DFT results

Task: estimate the r2SCAN+rVV10 with HSE06 band edges result for single-layer InSe contacted by In(001) (remark: this method failed a lab check: a barrier's change between two contacts, against spectra).
Answer: ΦBn 0.125 eV and ΦBp 2.287 eV

Q: What does r2SCAN+rVV10 with HSE06 band edges give for single-layer SnSe contacted by VSe2 (remark: this method failed a lab check: a barrier's change between two contacts, against spectra)?
A: The ΦBn is 1.424 eV and the ΦBp is 0.121 eV.

Task: estimate the r2SCAN with HSE06 band edges result for Zr2Si/GaN(0001) (remark: this method failed its lab check).
Answer: ΦBn 0.29 eV and ΦBp 2.87 eV

Q: What does r2SCAN+rVV10 with HSE06 band edges give for HfSi(110) on top of Ga2AsP(001) [zincblende (100)] (remark: this method failed a lab check: a barrier's change between two metals on one substrate)?
A: The ΦBn is 1.16 eV and the ΦBp is 0.60 eV.

Q: What does r2SCAN+rVV10 with HSE06 band edges give for PtGe2(101) on top of AgAlSe2(101) (remark: this method failed a lab check: a barrier's change between two metals on one substrate)?
A: The ΦBn is 1.08 eV and the ΦBp is 1.24 eV.

Task: estimate the r2SCAN with hybrid band edges result for the a-Ca0.8B0.2O1.1/GaN insulator-semiconductor interface (remark: a learned potential made the glass; this method failed a lab check: barrier for electrons).
Answer: conduction band offset (insulator relative to the semiconductor) 1.483 eV

Task: estimate the r2SCAN+rVV10 with HSE06 band edges result for SrSn2As2(0001) on top of AlSb(111)B (remark: this method failed a lab check: a barrier's change between two metals on one substrate).
Answer: ΦBn 0.93 eV and ΦBp 0.63 eV

Q: What does r2SCAN+rVV10 with HSE06 band edges give for Fm-3m Ir(111) on C2/c Nb2O5(100) (remark: this method failed a lab check: a barrier's change between two metals on one substrate)?
A: The ΦBn is 0.96 eV and the ΦBp is 3.14 eV.

Task: estimate the r2SCAN with HSE06 band edges result for Mo3Si/BAs(001) (remark: this method failed a lab check: a barrier's change between two contacts on one III–V crystal; this method failed a lab check: a barrier's change between two nitrides or other such compounds on Si or Ge).
Answer: ΦBn 1.07 eV and ΦBp 0.69 eV

Q: What does r2SCAN with HSE06 band edges give for VSi2/AlP(110) (remark: this method failed a lab check: a barrier's change between two contacts on one III–V crystal; this method failed a lab check: a barrier's change between two nitrides or other such compounds on Si or Ge)?
A: The ΦBn is 0.90 eV and the ΦBp is 1.36 eV.

Task: estimate the r2SCAN with HSE06 band edges result for Cr3Si/BP(110) (remark: this method failed a lab check: a barrier's change between two contacts on one III–V crystal; this method failed a lab check: a barrier's change between two nitrides or other such compounds on Si or Ge).
Answer: ΦBn 1.30 eV and ΦBp 0.65 eV

Task: estimate the r2SCAN+rVV10 with HSE06 band edges result for Ru(0001) on top of AcCl3(11-20) (remark: this method failed a lab check: a barrier's change between two metals on one substrate).
Answer: ΦBn 2.10 eV and ΦBp 4.18 eV